{"formula": "H-terminated Ge(100)-(2×1) (one H per dimer atom)", "case": "etch step (*Ge)2(*GeH)Ge(NH2) + H2O(g) → (*Ge)2Ge(NH2)(OH) + *GeH2 (H2O breaking the Ge-Ge dimer bond), cell area 1.28 nm²", "xc": "transition-state theory on HSE06-D3(BJ)//r2SCAN+rVV10", "remark": "r2SCAN+rVV10 missed its lab check on barriers", "log10 of the reaction rate per free site in s⁻¹ from the gas phase at 1 Torr and 25 °C": -13.2, "log10 of the reaction rate per free site in s⁻¹ from the gas phase at 1 Torr and 250 °C": -6.3, "log10 of the reaction rate per free site in s⁻¹ from the gas phase at 1 Torr and 600 °C": -2.5, "log₁₀[k(25 °C)/s⁻¹] for reaction from the adsorbed complex": -9.0, "log₁₀[k(250 °C)/s⁻¹] for reaction from the adsorbed complex": 0.3, "log₁₀[k(600 °C)/s⁻¹] for reaction from the adsorbed complex": 5.2}
{"formula": "O interstitial near the amorphous HfO₂/amorphous SiO₂ interface", "case": "on the a-HfO₂ side, 6.0 Å from interface 1, bonds: 2 O at charge +2, 3 Hf at charge -2", "xc": "DFT-HSE06", "remark": "one site in one model; a metastable level; includes a wider rearrangement of the stack; the defect moves or rebonds away from this site; not converged with the cell's size; its depth differs with its charge; this method missed its lab check; includes rebonding", "unrelaxed trap level (-1 → -2, initial-state geometry) above the valence band top of amorphous HfO₂ [eV]": 2.85, "E_relax after vertical transition (-1 → -2) [eV]": 1.66, "unrelaxed trap level (-2 → -1, initial-state geometry) above the valence band top of amorphous HfO₂ [eV]": 0.06, "E_relax after vertical transition (-2 → -1) [eV]": 1.12, "ΔQ between the relaxed geometries of charge states -1 and -2 [amu^½ Å]": 5.9}
{"formula": "amorphous MgSiO3", "case": "reaction Si-O + HCl → Si-Cl + H-O of one molecule with one Si-O bond, at one 1.73 Å bond picked as typical, with the attacked Si bonded to 4 O, and the leaving O to 2 Si and 1 Mg at angles of 120° and 132° to the bond, in the product", "xc": "r2SCAN+rVV10", "remark": "a learned potential made the glass; other bonds change too; the molecule falls apart with no barrier", "distance between the attacked Si and the leaving O [angstrom]": 3.14, "Si–Cl distance (attacked atom to the molecule's Cl) [angstrom]": 2.14, "r(Cl_mol···H_transferred) [angstrom]": 1.93, "separation between the departing oxygen and the hydrogen being transferred [angstrom]": 0.97}
{"formula": "reaction Al(CH3)(Cp)* → Al(CH3)* + (Cp)* on Al/Co-terminated CoAl(110)", "xc": "harmonic transition-state theory on rev-vdW-DF2", "remark": "this method missed its lab check on barriers; an adsorbate's ring lies on the surface, and has nearly left its metal", "log10 k_fwd (s⁻¹) at 200 °C": 7.6, "log10 k_fwd (s⁻¹) at 300 °C": 8.6, "log10 k_fwd (s⁻¹) at 400 °C": 9.3}
{"formula": "Mg+Sn co-substituted AlN in the zinc blende structure (cation site fractions: Mg 8.33%, Sn 8.33%)", "case": "cell and ions relaxed to zero stress, single Al₄₀Mg₄Sn₄N₄₈ SQS cell", "xc": "r2SCAN+rVV10", "mean net Bader charge of Al [e]": 2.49, "mean net Bader charge of Sn [e]": 1.99, "mean net Bader charge of Mg [e]": 1.69, "mean net Bader charge of N [e]": -2.38}
{"formula": "bare Si(100), with buckled dimers (p(2×2))", "case": "one impact of a neutral 25 eV Ar atom, incident at 75° from the normal, on a line that passes 0.90 Å from Si at the top and 1.96 Å from Si 0.7 Å below the top, slab at 0 K", "xc": "r2SCAN molecular dynamics", "remark": "not checked against measurements; one trajectory, not a mean", "kinetic energy Ek of Ar after scattering from the surface [eV]": 19.92, "kinetic energy of reflected argon normalised to its impact energy (E/E0) [%]": 79.7, "θf (scattered Ar, from normal) [deg]": 72, "angle between the incident and final velocities of the scattered Ar [deg]": 33}
{"formula": "monoclinic hafnium oxide", "case": "zirconium substitutional on hafnium complexed with an indium substitutional on hafnium, charge 0, spin 1/2, about C1 symmetry, nucleus: O with 3 Hf at 2.16 to 2.25 Å and 1 In at 2.21 Å, 2.62 Å from the atom with the most spin", "xc": "PBEsol on HSE06 geometries", "isotropic ¹⁷O HFCC [MHz]": -0.23, "anisotropic part b of the ¹⁷O hyperfine interaction (A∥ = a_iso + 2b) [MHz]": -3.93, "CQ(¹⁷O) [MHz]": -1.25, "Voronoi spin population of the atom [electrons]": 0.023}
{"formula": "gaseous Ti(N(CH3)2)2ClI", "xc": "ωB97X-D3(BJ)", "electric dipole moment [D]": 4.90}
{"formula": "indium phosphide", "sg": "F-43m", "case": "Se_P substitutional defect at a 90° Shockley partial with In core, Burgers vector 1/6⟨112⟩, line along ⟨110⟩, glide plane (111), core structure: glide set, with the double-period reconstruction, one defect per 16.7 Å of line", "xc": "HSE06 on r2SCAN geometries", "remark": "the same calculation in r2SCAN missed its lab check in Si; includes the potential of a charged line, which depends on the cell", "dislocation binding energy of the defect with charge +1, positive if attractive [eV]": 0.53}
{"formula": "InAlP₂", "sg": "P-4m2", "case": "lead substitutional on aluminum", "xc": "DFT-HSE06", "remark": "this method missed its lab check", "highest stable charge q [e]": 1, "lowest stable net charge [e]": -1}
{"formula": "In-Ga-O in the amorphous phase (In:Ga at. ratio 3:1)", "case": "O atom (bonded to 2 In and 2 Ga; 2.77 Å from the defect) at an O vacancy holding one H (charge +1; as H on metal; the missing O was bonded to 3 In; nearest metals In at 2.2 Å, In at 2.5 Å, In at 2.6 Å, In at 2.8 Å and Ga at 3.0 Å)", "xc": "HSE06 on r2SCAN geometries", "remark": "such values missed their lab check; a learned potential made the glass", "¹⁷O quadrupole coupling C_Q (eQV_zz/h) [MHz]": 3.44}
{"formula": "wurtzite aluminum nitride", "case": "silicon substitutional on aluminum complexed with a calcium substitutional on aluminum, charge +1, spin 1/2, about C1 symmetry, nucleus: Al with 4 N at 1.86 to 1.90 Å, 1.9 Å from the atom with the most spin, the higher in isotropic coupling's size of 2 such", "xc": "DFT-HSE06", "remark": "the isotropic part lacks core polarization", "principal ²⁷Al hyperfine coupling of smallest magnitude [MHz]": -26.7, "²⁷Al principal hyperfine constant Aii (middle in magnitude) [MHz]": -28.9, "largest-magnitude principal value of the ²⁷Al hyperfine tensor [MHz]": -29.7}
{"formula": "O-vacancy complex with 2 N in place of 2 neighboring O, near the interface between amorphous Al₂O₃ and the amorphous InGaZnO₄ beneath it", "case": "1.2 Å into the a-Al₂O₃ from interface 1", "xc": "DFT-HSE06", "remark": "one site in one model; this method missed its lab check", "isotropic 14N hyperfine parameter at the most spin-polarized atom in charge state +5 [MHz]": 21.4}
{"formula": "reaction Rh(hfac)(CO)2* → Rh(CO)2* + hfac* on Rh(111) precovered with 2.5 CH3 per nm²", "case": "1.57 nm² cell, hfac: hexafluoroacetylacetonate", "xc": "rev-vdW-DF2", "remark": "the barrier may be too high, as the path starts above the reactants' lowest state; the search may have missed a lower arrangement of the layer", "Rh-O separation at the saddle point for the dissociating bond [angstrom]": 3.15, "TS imaginary mode frequency with a frozen slab (absolute value) [cm⁻¹]": 47, "Bader charge on the adsorbate in the transition state (net) [e]": -1.29, "zero-point vibrational energy correction to the forward reaction barrier [eV]": -0.03}
{"formula": "reaction Ti(CH3)(Cp)* → Ti(CH3)* + (Cp)* on Si/Ti-terminated C54-TiSi2(131) (axes a < b < c)", "xc": "rev-vdW-DF2", "remark": "this method missed its lab check; the saddle has no imaginary mode on a rigid slab; the surface itself rearranges; the barrier may be too low, as DFT didn't follow the whole path; a much lower path may exist; DFT didn't follow the whole path", "Ea from the adsorbed reactant [eV]": 1.89}
{"formula": "HZO", "sg": "Pc", "case": "silicon substitutional on hafnium complexed with a lanthanum substitutional on zirconium, polar orthorhombic phase, Hf and Zr in alternate (001) planes, charge 0, spin 1/2, about C1 symmetry, nucleus: Hf with 7 O at 2.09 to 2.32 Å, 3.44 Å from the atom with the most spin", "xc": "DFT-HSE06", "remark": "a lower, rearranged state exists", "Voronoi spin population of the atom [electrons]": -0.003, "d contribution to the site's PAW-sphere spin magnetisation [electrons]": -0.003}
{"formula": "aqueous equilibrium [Hg(SO4)(H2O)5] + SO4²⁻ ⇌ [Hg(SO4)2(H2O)4]²⁻ + H2O", "case": "ligand, in any protonation state: sulfate", "xc": "PBE0-D3(BJ)/SMD//B3LYP-D4 with 12 explicit outer waters", "remark": "the same calculation in ωB97M-V/SMD missed its lab check; the method's mean absolute error on like measurements is 3.3 log units", "log K for binding at 25 °C": 1.6}
{"formula": "amorphous InGaZnO₄ with a low mass density of 4.75 g cm⁻³", "case": "14 non-hydroxyl O atoms (those within 4 Å of the defect) at two interstitial H from a split H2 (charge 0; as one H on metal and a hydroxyl; the metals nearest to either H are Zn at 1.9 Å, In at 1.9 Å, Ga at 2.4 Å, In at 2.5 Å and Zn at 3.2 Å)", "xc": "DFT-r2SCAN", "remark": "not checked against measurements; a learned potential made the glass", "initial-state ⟨EB(defect) − EB(no defect)⟩ for the O 1s level of the same atoms [eV]": 0.13}
{"formula": "amorphous SiO2 with 4.1 OH per nm²", "case": "band of the C-C stretch of CH3 bonded to C (mixed with the C-C stretch of CH2 bonded to C and Si; one mode per cell) at the reacting site before the step O-H* + O-Si(nPr)Cl2* → (O)2Si(nPr)Cl* + HCl (earlier: Si(nPr)Cl3 binds at O-H and loses Cl as HCl), 1.5 nm² cell", "xc": "r2SCAN+rVV10", "remark": "one small patch, and a learned potential made the glass", "bond length averaged over the stretching bonds [angstrom]": 1.523, "longitudinal interatomic force constant (Cartesian IFC) of the bond [eV/Å²]": 18.3, "contribution of the assigned motion to the band [%]": 67}
{"formula": "In-Zn-O in the amorphous phase (In:Zn at. ratio 5:1)", "case": "O atom (bonded to 3 In and 1 Zn; 2.78 Å from the defect) (the lower in coupling of 2 such) at an O vacancy (charge 0; the missing O was bonded to 3 In; nearest metals In at 1.5 Å, In at 1.9 Å, In at 2.7 Å, In at 2.8 Å and Zn at 2.9 Å)", "xc": "HSE06 on r2SCAN geometries", "remark": "such values missed their lab check; a learned potential made the glass", "¹⁷O quadrupole coupling C_Q (eQV_zz/h) [MHz]": 1.33}
{"formula": "gaseous Hf(OMe)4(NMe3)", "case": "name: tetramethoxo(trimethylamine)hafnium", "xc": "ωB97M-V without VV10//ωB97X-D3(BJ)", "remark": "not checked against measurements", "mean electronic polarisability at zero frequency [Å³]": 23.3}
{"formula": "ALD surface step N₂H₄* + F* → NH₂NH* + HF* on Mo(321) with 10.8 nm⁻² of preadsorbed F", "case": "supercell area of 1.11 nm²", "xc": "rev-vdW-DF2", "N-H separation at the saddle point for the dissociating bond [angstrom]": 1.34, "H–F distance in the transition state, forming bond [angstrom]": 1.13, "TS imaginary mode frequency with a frozen slab (absolute value) [cm⁻¹]": 436, "Bader charge on the adsorbate in the transition state (net) [e]": -0.46, "zero-point vibrational energy correction to the forward reaction barrier [eV]": -0.13}
{"formula": "perovskite-phase SrZrO₃ with 2 yttrium substituted for zirconium and 1 oxygen vacancy for every 8 formula units", "case": "lowest in energy of the configurations tested, no applied stress, space group Pm", "xc": "HSE06 on r2SCAN+rVV10 geometries", "remark": "not checked against measurements", "calculated band-gap energy [eV]": 4.3}
{"formula": "La on Zr's site in a stack of amorphous ZrO2 between TiN(001) electrodes with 5.2 more O per nm²", "case": "2.7 Å from the electrode's outer plane at interface 1, at a site bonded to 1 N + 6 O, 8.6×10¹³ per cm²", "xc": "DFT-r2SCAN", "remark": "one site in one model; not checked against measurements", "formation energy for an electron chemical potential equal to the electrode Fermi level, using double-hcp La and hcp Zr as elemental references [eV]": 0.22}